Relaxed structures from a DFT study of the reaction SiH2I2* → SiHI2* + H* on Si-terminated tetragonal MoSi2(112) precovered with 8.1 Cl per nm²

They can include metastable forms and reference structures, such as a clean host or a free molecule. Learned potentials proposed many of the starting structures, and made any amorphous part.

A slab (Cl10Mo24Si60), relaxed in rev-vdW-DF2 with the first 48 atoms held:
94
Lattice="12.8556 0 0 -3.222 9.6417 0 0 0 27.5" pbc="T T F"
Si 3.178 3.18 6
Si 9.606 3.18 6
Si -0.039 6.394 6
Si 6.389 6.394 6
Si 3.172 9.608 6
Si 9.6 9.608 6
Si 5.609 2.397 6.673
Si 12.036 2.397 6.673
Si 2.392 5.611 6.673
Si 8.82 5.611 6.673
Si -0.825 8.825 6.673
Si 5.603 8.825 6.673
Mo 1.581 1.583 7.321
Mo 8.009 1.583 7.321
Mo 4.793 4.797 7.321
Mo 11.22 4.797 7.321
Mo 1.576 8.011 7.321
Mo 8.004 8.011 7.321
Si 3.982 0.769 7.968
Si 10.41 0.769 7.968
Si 0.765 3.983 7.968
Si 7.193 3.983 7.968
Si 3.977 7.197 7.968
Si 10.404 7.197 7.968
Si 3.196 3.199 8.641
Si 9.624 3.199 8.641
Si -0.02 6.413 8.641
Si 6.407 6.413 8.641
Si 3.191 9.627 8.641
Si 9.619 9.627 8.641
Mo 5.597 2.385 9.289
Mo 12.024 2.385 9.289
Mo 2.38 5.599 9.289
Mo 8.808 5.599 9.289
Mo -0.836 8.813 9.289
Mo 5.591 8.813 9.289
Si 1.57 1.571 9.937
Si 7.997 1.571 9.937
Si 4.781 4.785 9.937
Si 11.209 4.785 9.937
Si 1.564 7.999 9.937
Si 7.992 7.999 9.937
Si 4 0.787 10.609
Si 10.428 0.787 10.609
Si 0.784 4.001 10.609
Si 7.212 4.001 10.609
Si 3.995 7.215 10.609
Si 10.423 7.215 10.609
Mo 3.183 9.631 11.215
Mo 3.192 3.186 11.274
Mo 9.619 3.197 11.267
Mo -0.018 6.408 11.269
Mo 6.405 6.392 11.272
Mo 9.592 9.604 11.275
Si 5.605 2.365 11.88
Si 2.382 5.615 11.898
Si 8.747 5.667 11.883
Si -0.824 8.821 11.854
Si 5.601 8.846 11.89
Si 12.039 2.338 11.952
Si 8.026 1.604 12.441
Si -1.482 4.816 12.487
Si 1.579 1.575 12.629
Si 4.843 4.823 12.624
Si 1.642 8.03 12.642
Si 8.017 8.03 12.775
Mo 4.032 0.8 13.147
Mo 4.004 7.254 13.092
Mo 0.812 3.999 13.231
Mo -2.383 7.181 13.172
Mo 10.332 0.863 13.283
Mo 7.24 3.91 13.264
Si -2.821 9.53 13.85
Si 3.269 3.152 13.9
Si 0.07 6.322 13.905
Si 6.3 6.749 13.854
Si 9.537 4.778 13.986
Si -0.38 8.61 14.334
Si 11.372 3.15 14.373
Si 2.901 9.324 14.418
Si 5.722 2.205 14.496
Si 2.974 5.488 14.492
Si 5.345 9.036 14.529
Si 8.79 2.376 14.645
Cl 11.765 0.249 15.386
Cl 1.641 2.791 15.431
Cl 6.684 5.268 15.391
Cl 9.796 6.348 15.556
Cl 11.657 3.462 16.447
Cl 2.267 8.826 16.379
Cl 5.254 2.526 16.514
Cl 2.976 5.543 16.57
Cl 5.69 8.597 16.561
Cl 8.578 2.355 16.705
